First-principles data

With r2SCAN shifted to the HSE06 gap, we obtain for Na3BiSiO4(CO3) (#11) an onset of direct absorption at 1 per μm of 4.69 eV, a computed onset above band gap of 0.20 eV, an onset of direct absorption at 10 per μm of 5.08 eV, a direct absorption at 589 nm of 0.00 per μm and an efficiency of an ideal solar cell 0.5 μm thick by direct absorption of 0.0 %.

With r2SCAN+rVV10 shifted to the HSE06 gap, we obtain for calcium gallium chloride (Ca3Ga2Cl8) (#12) an onset of direct absorption at 1 per μm of 5.07 eV, a computed onset above band gap of 0.09 eV, an onset of direct absorption at 10 per μm of 5.30 eV, a direct absorption at 589 nm of 0.00 per μm and an efficiency of an ideal solar cell 0.5 μm thick by direct absorption of 0.0 %.

With r2SCAN+rVV10 shifted to the HSE06 gap, we obtain for C5H8O5 (C2) an onset of direct absorption at 1 per μm of 6.58 eV, a computed onset above band gap of 0.22 eV, an onset of direct absorption at 10 per μm of 7.71 eV, a direct absorption at 589 nm of 0.00 per μm and an efficiency of an ideal solar cell 0.5 μm thick by direct absorption of 0.0 %.

With r2SCAN+rVV10 shifted to the HSE06 gap, we obtain for RbLaSeS (#160) an onset of direct absorption at 1 per μm of 3.50 eV, a computed onset above band gap of 0.34 eV, an onset of direct absorption at 10 per μm of 3.63 eV, a direct absorption at 589 nm of 0.00 per μm and an efficiency of an ideal solar cell 0.5 μm thick by direct absorption of 1.1 %.

Calculations on barium indium niobium oxide (BaInNbO5) (#15) with r2SCAN shifted to the HSE06 gap yield an onset of direct absorption at 1 per μm of 4.54 eV, a computed onset above band gap of 0.46 eV, an onset of direct absorption at 10 per μm of 4.92 eV, a direct absorption at 589 nm of 0.00 per μm and an efficiency of an ideal solar cell 0.5 μm thick by direct absorption of 0.0 %.

Calculations on C16H18 (#15) with r2SCAN+rVV10 shifted to the HSE06 gap yield an onset of direct absorption at 1 per μm of 5.11 eV, a computed onset above band gap of 0.04 eV, an onset of direct absorption at 10 per μm of 5.16 eV, a direct absorption at 589 nm of 0.00 per μm and an efficiency of an ideal solar cell 0.5 μm thick by direct absorption of 0.0 %.

Calculations on Li2Ca3MgSi2N6 (#12) with r2SCAN shifted to the HSE06 gap yield an onset of direct absorption at 1 per μm of 3.94 eV, a computed onset above band gap of 0.02 eV, an onset of direct absorption at 10 per μm of 4.92 eV, a direct absorption at 589 nm of 0.00 per μm and an efficiency of an ideal solar cell 0.5 μm thick by direct absorption of 0.1 %.

With r2SCAN shifted to the HSE06 gap, we obtain for Cs2ZrAs2O6 (#164) an onset of direct absorption at 1 per μm of 4.55 eV, a computed onset above band gap of 0.17 eV, an onset of direct absorption at 10 per μm of 4.90 eV, a direct absorption at 589 nm of 0.00 per μm and an efficiency of an ideal solar cell 0.5 μm thick by direct absorption of 0.0 %.

Calculations on K2(O2)F2 (P21/c) with r2SCAN shifted to the HSE06 gap yield an onset of direct absorption at 1 per μm of 4.10 eV, a computed onset above band gap of 0.25 eV, an onset of direct absorption at 10 per μm of 9.20 eV, a direct absorption at 589 nm of 0.00 per μm and an efficiency of an ideal solar cell 0.5 μm thick by direct absorption of 0.0 %.

With r2SCAN+rVV10 shifted to the HSE06 gap, we obtain for sodium strontium bromide (NaSr3Br7) (#63) an onset of direct absorption at 1 per μm of 5.24 eV, a computed onset above band gap of 0.26 eV, an onset of direct absorption at 10 per μm of 6.46 eV, a direct absorption at 589 nm of 0.00 per μm and an efficiency of an ideal solar cell 0.5 μm thick by direct absorption of 0.0 %.

Calculations on potassium barium tantalum sulfide (KBaTaS4) (#11) with r2SCAN+rVV10 shifted to the HSE06 gap yield an onset of direct absorption at 1 per μm of 3.75 eV, a computed onset above band gap of 0.27 eV, an onset of direct absorption at 10 per μm of 3.93 eV, a direct absorption at 589 nm of 0.00 per μm and an efficiency of an ideal solar cell 0.5 μm thick by direct absorption of 0.5 %.

With r2SCAN+rVV10 shifted to the HSE06 gap, we obtain for CsKSnS3 (C2/m) an onset of direct absorption at 1 per μm of 3.53 eV, a computed onset above band gap of 0.13 eV, an onset of direct absorption at 10 per μm of 3.96 eV, a direct absorption at 589 nm of 0.00 per μm and an efficiency of an ideal solar cell 0.5 μm thick by direct absorption of 1.1 %.

Calculations on RbIF6 (#148) with r2SCAN shifted to the HSE06 gap + SOC yield an onset of direct absorption at 1 per μm of 4.84 eV, a computed onset above band gap of 0.03 eV, an onset of direct absorption at 10 per μm of 4.84 eV, a direct absorption at 589 nm of 0.00 per μm and an efficiency of an ideal solar cell 0.5 μm thick by direct absorption of 0.0 %.

Calculations on strontium chromium fluoride (Sr2CrF6) (#136) with r2SCAN+U shifted to the HSE06 gap yield an onset of direct absorption at 1 per μm of 6.09 eV, a computed onset above band gap of 2.82 eV, an onset of direct absorption at 10 per μm of 8.56 eV, a direct absorption at 589 nm of 0.00 per μm and an efficiency of an ideal solar cell 0.5 μm thick by direct absorption of 0.4 %.

With r2SCAN+U shifted to the HSE06 gap, we obtain for cadmium nickel fluoride (CdNiF5) (#15) an onset of direct absorption at 1 per μm of 3.24 eV, a computed onset above band gap of 0.25 eV, an onset of direct absorption at 10 per μm of 4.18 eV, a direct absorption at 589 nm of 0.00 per μm and an efficiency of an ideal solar cell 0.5 μm thick by direct absorption of 2.2 %.

Calculations on Ge2N3H (#36) with r2SCAN shifted to the HSE06 gap yield an onset of direct absorption at 1 per μm of 4.80 eV, a computed onset above band gap of 0.25 eV, an onset of direct absorption at 10 per μm of 5.54 eV, a direct absorption at 589 nm of 0.00 per μm and an efficiency of an ideal solar cell 0.5 μm thick by direct absorption of 0.0 %.

With r2SCAN shifted to the HSE06 gap, we obtain for KH2PO4 (#2) an onset of direct absorption at 1 per μm of 8.39 eV, a computed onset above band gap of 1.27 eV, an onset of direct absorption at 10 per μm of 9.07 eV, a direct absorption at 589 nm of 0.00 per μm and an efficiency of an ideal solar cell 0.5 μm thick by direct absorption of 0.0 %.

With r2SCAN+rVV10 shifted to the HSE06 gap, we obtain for C18H30N4S2 (#2) an onset of direct absorption at 1 per μm of 4.86 eV, a computed onset above band gap of 0.04 eV, an onset of direct absorption at 10 per μm of 4.93 eV, a direct absorption at 589 nm of 0.00 per μm and an efficiency of an ideal solar cell 0.5 μm thick by direct absorption of 0.0 %.

Calculations on Ni6OF11 (#1) with r2SCAN+U shifted to the HSE06 gap yield an onset of direct absorption at 1 per μm of 3.43 eV, a computed onset above band gap of 0.45 eV, an onset of direct absorption at 10 per μm of 3.58 eV, a direct absorption at 589 nm of 0.00 per μm and an efficiency of an ideal solar cell 0.5 μm thick by direct absorption of 1.7 %.

Calculations on Ba2Ca(BO3)2 (C2/m) with r2SCAN shifted to the HSE06 gap yield an onset of direct absorption at 1 per μm of 6.60 eV, a computed onset above band gap of 0.70 eV, an onset of direct absorption at 10 per μm of 7.20 eV, a direct absorption at 589 nm of 0.00 per μm and an efficiency of an ideal solar cell 0.5 μm thick by direct absorption of 0.0 %.

With r2SCAN+rVV10 shifted to the HSE06 gap, we obtain for K6HBr3Cl2 (#12) an onset of direct absorption at 1 per μm of 5.18 eV, a computed onset above band gap of 0.15 eV, an onset of direct absorption at 10 per μm of 5.33 eV, a direct absorption at 589 nm of 0.00 per μm and an efficiency of an ideal solar cell 0.5 μm thick by direct absorption of 0.0 %.

With r2SCAN shifted to the HSE06 gap, we obtain for TlScSnF6 (P3) an onset of direct absorption at 1 per μm of 5.78 eV, a computed onset above band gap of 0.14 eV, an onset of direct absorption at 10 per μm of 5.87 eV, a direct absorption at 589 nm of 0.00 per μm and an efficiency of an ideal solar cell 0.5 μm thick by direct absorption of 0.0 %.

Calculations on cadmium platinum chloride (CdPtCl6) (#163) with r2SCAN+rVV10 shifted to the HSE06 gap yield an onset of direct absorption at 1 per μm of 3.47 eV, a computed onset above band gap of 0.09 eV, an onset of direct absorption at 10 per μm of 3.66 eV, a direct absorption at 589 nm of 0.00 per μm and an efficiency of an ideal solar cell 0.5 μm thick by direct absorption of 1.4 %.

With r2SCAN+U+rVV10 shifted to the HSE06 gap, we obtain for potassium titanium chloride (K3TiCl6) (#14) an onset of direct absorption at 1 per μm of 4.66 eV, a computed onset above band gap of 1.85 eV, an onset of direct absorption at 10 per μm of 4.81 eV, a direct absorption at 589 nm of 0.00 per μm and an efficiency of an ideal solar cell 0.5 μm thick by direct absorption of 0.9 %.

With r2SCAN+rVV10 shifted to the HSE06 gap, we obtain for C2H6P2S6 (#14) an onset of direct absorption at 1 per μm of 3.22 eV, a computed onset above band gap of 0.23 eV, an onset of direct absorption at 10 per μm of 3.40 eV, a direct absorption at 589 nm of 0.00 per μm and an efficiency of an ideal solar cell 0.5 μm thick by direct absorption of 2.6 %.

With r2SCAN shifted to the HSE06 gap, we obtain for FrKF4 (C2/c) an onset of direct absorption at 1 per μm of 4.34 eV, a computed onset above band gap of 0.00 eV, an onset of direct absorption at 10 per μm of 4.39 eV, a direct absorption at 589 nm of 0.00 per μm and an efficiency of an ideal solar cell 0.5 μm thick by direct absorption of 0.0 %.

Calculations on BP4S3Br3 (#11) with r2SCAN+rVV10 shifted to the HSE06 gap yield an onset of direct absorption at 1 per μm of 3.64 eV, a computed onset above band gap of 0.13 eV, an onset of direct absorption at 10 per μm of 4.18 eV, a direct absorption at 589 nm of 0.00 per μm and an efficiency of an ideal solar cell 0.5 μm thick by direct absorption of 0.8 %.

With r2SCAN shifted to the HSE06 gap, we obtain for rubidium samarium thulium oxide (Rb2SmTmO4) (#10) (remark: 4f levels left out) an onset of direct absorption at 1 per μm of 5.07 eV, a computed onset above band gap of 0.20 eV, an onset of direct absorption at 10 per μm of 5.50 eV, a direct absorption at 589 nm of 0.00 per μm and an efficiency of an ideal solar cell 0.5 μm thick by direct absorption of 0.0 %.

Calculations on thallium thulium indium chloride (TlTmIn2Cl6) (#148) with r2SCAN+rVV10 shifted to the HSE06 gap (remark: 4f levels left out) yield an onset of direct absorption at 1 per μm of 3.77 eV, a computed onset above band gap of 0.13 eV, an onset of direct absorption at 10 per μm of 4.25 eV, a direct absorption at 589 nm of 0.00 per μm and an efficiency of an ideal solar cell 0.5 μm thick by direct absorption of 0.4 %.

With r2SCAN shifted to the HSE06 gap + SOC, we obtain for Sr2SeAt2 (P-3m1) an onset of direct absorption at 1 per μm of 3.04 eV, a computed onset above band gap of 0.42 eV, an onset of direct absorption at 10 per μm of 3.37 eV, a direct absorption at 589 nm of 0.00 per μm and an efficiency of an ideal solar cell 0.5 μm thick by direct absorption of 3.8 %.

Calculations on rubidium thallium chloride (RbTlCl2) (#123) with r2SCAN+rVV10 shifted to the HSE06 gap yield an onset of direct absorption at 1 per μm of 3.73 eV, a computed onset above band gap of 0.74 eV, an onset of direct absorption at 10 per μm of 4.54 eV, a direct absorption at 589 nm of 0.00 per μm and an efficiency of an ideal solar cell 0.5 μm thick by direct absorption of 0.4 %.

Calculations on cesium protactinium selenide (Cs4PaSe4) (#121) with r2SCAN+rVV10 shifted to the HSE06 gap yield an onset of direct absorption at 1 per μm of 2.80 eV, a computed onset above band gap of 0.23 eV, an onset of direct absorption at 10 per μm of 5.12 eV, a direct absorption at 589 nm of 0.00 per μm and an efficiency of an ideal solar cell 0.5 μm thick by direct absorption of 1.5 %.